First-principles data

| Crystal | Case | Method | Remark | Result |
|---|---|---|---|---|
| amorphous HfO2 with 6.7 OH per nm² | reaction [C2H3O2]* + Hf(OtBu)4 → OtBu* + [C2H3O2]Hf(OtBu)3* (Hf(OtBu)4 = tetrakis(tert-butoxo)hafnium) at a full inhibitor layer of acetic acid (bound by AcOH + OH* → C2H3O2* + H2O; 6.7 per nm²), 1.19 nm² cell, gas at 10 Pa | transition-state theory on r²SCAN+rVV10 | not checked against measurements; from a constrained structure, not a true saddle; one patch of a glass that a learned potential made; other bonds change too; with estimated vibrations | common logarithm of the rate coefficient for the reverse process (per second) at 250 °C 12.4 |
| bare amorphous Al2O3 | reaction Hf(NEtMe)4 → Hf(NEtMe)3* + NEtMe* (Hf(NEtMe)4 = tetrakis(ethylmethylamido)hafnium), 1.11 nm² cell, gas at 10 Pa | transition-state theory on optB88-vdW//r²SCAN+rVV10 | r2SCAN+rVV10 missed its lab check on sticking probabilities; an unconfirmed saddle; crowded by its periodic images; one patch of a glass that a learned potential made; with estimated vibrations | common logarithm of the rate coefficient for the reverse process (per second) at 250 °C 12.3 |
| clean Ru(0001) surface | reaction Ru(dmpd)2 → C14H21Ru* + H* (by C-H scission; Ru(dmpd)2 = bis(2,4-dimethylpentadienyl)ruthenium), 1.01 nm² slab cell, gas phase at 10 Pa | transition-state theory on rev-vdW-DF2//r²SCAN+rVV10 | this method missed its lab check on sticking probabilities; crowded by its periodic images | common logarithm of the rate coefficient for the reverse process (per second) at 250 °C 5.7; log10 of the reactive sticking probability at 250 °C 0.0 |
| bare (001) face of TiSi2 in the C54 structure (Strukturbericht notation) | reaction Hf(NMe2)4 → C8H23HfN4* + H* (by C-H scission; Hf(NMe2)4 = tetrakis(dimethylamido)hafnium) at a full inhibitor layer of bis(dimethylamino)dimethylsilane (bound by SiMe2(NMe2)2 → SiC4H12N* + C2H6N*; 1.3 per nm²), 1.57 nm² slab cell, gas phase at 10 Pa | transition-state theory on r²SCAN+rVV10 | not checked against measurements; a product has no bond to the surface, and might desorb; the slab has a lower form; with estimated vibrations | common logarithm of the rate coefficient for the reverse process (per second) at 250 °C 10.0 |
| methylated a-SiO2 (SiOCH model) with 2.8 Si-CH3 and 1.4 OH per nm² | reaction O-H* + IMe → O* and (IMe·H)* (IMe = 1,3-dimethylimidazol-2-ylidene), 1.45 nm² slab cell, gas phase at 10 Pa | transition-state theory on ωB97M-V//r²SCAN+rVV10 | r2SCAN+rVV10 missed its lab check on sticking probabilities; one patch of a glass that a learned potential made; the slab may have a lower form | common logarithm of the rate coefficient for the reverse process (per second) at 250 °C 12.5; log10(forward TOF / s⁻¹) at 250 °C, without the back reaction 4.4 |
| clean W(110) surface | reaction Si(OH)(OtBu)3 → C12H27O4Si* + H* (by C-H scission; Si(OH)(OtBu)3 = tris(tert-butoxy)(hydroxy)silane), 1.13 nm² slab cell, gas phase at 10 Pa | transition-state theory on optB88-vdW//r²SCAN+rVV10 | r2SCAN+rVV10 missed its lab check on sticking probabilities; crowded by its periodic images; with estimated vibrations | common logarithm of the rate coefficient for the reverse process (per second) at 250 °C 3.2; log10 of the reactive sticking probability at 250 °C 0.0 |
| clean Mo(110) surface | reaction MoOCl4 → MoCl4* + O* at a full inhibitor layer of aniline (bound by aniline → C6H6N* + ½ H2; 2.6 per nm²), 1.54 nm² slab cell, gas phase at 10 Pa | transition-state theory on rev-vdW-DF2//r²SCAN+rVV10 | not checked against measurements; each molecule is taken to wait as the bound ion; from a constrained structure, not a true saddle; with estimated vibrations | common logarithm of the rate coefficient for the reverse process (per second) at 400 °C 3.4 |
| clean TiN(100) | reaction [C4H9S]* + ZrCl4 → Cl* + [C4H9S]ZrCl3 at a full inhibitor layer of butanethiol (bound by BuSH → C4H9S* + ½ H2; 5.6 per nm²), 1.78 nm² slab cell, gas phase at 10 Pa | transition-state theory on r²SCAN+rVV10 | not checked against measurements; from a constrained structure, not a true saddle; in the adsorbed product the ligand only bridges to the surface; other bonds change too; the reference layer relaxed to a lower form; the top may be a constrained point on the way into the layer; with estimated vibrations | common logarithm of the rate coefficient for the reverse process (per second) at 250 °C -3.8 |
| Co native oxide surface model: wurtzite CoO(0001), 5.7 OH/nm², all bridging | reaction [C5H7O2]* + HfCl4 → Cl* + [C5H7O2]HfCl3* at a full inhibitor layer of acetylacetone (enol) (bound by Hacac + OH* → C5H7O2* + H2O; 2.8 per nm²), 1.40 nm² slab cell, gas phase at 10 Pa | transition-state theory on HSE06-D3(BJ)//r²SCAN+rVV10 | not checked against measurements; from a constrained structure, not a true saddle; other bonds change too; with estimated vibrations | common logarithm of the rate coefficient for the reverse process (per second) at 250 °C 2.1 |
| amorphous Si3N4 with 4.3 NH2 and 4.3 NH per nm² | reaction N-H* + HfI4 → N-HfI3* + HI at a full inhibitor layer of butanal (bound by butanal → C4H8O*; 0.9 per nm²), 1.16 nm² cell, gas at 10 Pa | transition-state theory on HSE06-D3(BJ)//r²SCAN+rVV10 | not checked against measurements; its edge-sharing tetrahedra may be unusually reactive; one patch of a glass that a learned potential made; other bonds change too; the slab has a lower form; with estimated vibrations | common logarithm of the rate coefficient for the reverse process (per second) at 250 °C 7.3; Arrhenius activation energy for product desorption into the gas phase at 250 °C 0.96 eV; log10 of the desorption rate constant of the gaseous product in s⁻¹ at 250 °C 6.6 |
| non-crystalline Ta2O5 with 4.7 surface OH groups per square nanometer | reaction O-H* + Hf(NMe2)4 → O-Hf(NMe2)3* + HNMe2 (Hf(NMe2)4 = tetrakis(dimethylamido)hafnium) at a full inhibitor layer of acetic acid (bound by AcOH + OH* → C2H3O2* + H2O; 3.9 per nm²), less one molecule per cell,, 1.27 nm² slab cell, gas phase at 10 Pa | transition-state theory on optB88-vdW//r²SCAN+rVV10 | not checked against measurements; from a constrained structure, not a true saddle; one patch of a glass that a learned potential made; the slab has a lower form; with estimated vibrations | common logarithm of the rate coefficient for the reverse process (per second) at 250 °C 6.0; log10 of the reactive sticking probability at 250 °C 0.0 |
| clean Cu(111) surface | reaction HfCp(NMe2)3 → C11H22HfN3* + H* (by C-H scission; HfCp(NMe2)3 = (cyclopentadienyl)tris(dimethylamido)hafnium) at a full inhibitor layer of ethanethiol (bound by EtSH → C2H5S* + ½ H2; 6.1 per nm²), less one molecule per cell,, 1.48 nm² slab cell, gas phase at 10 Pa | transition-state theory on rev-vdW-DF2//r²SCAN+rVV10 | not checked against measurements; a product has no bond to the surface, and might desorb; the inhibitors move aside, over an unknown barrier; with estimated vibrations | common logarithm of the rate coefficient for the reverse process (per second) at 250 °C 6.0 |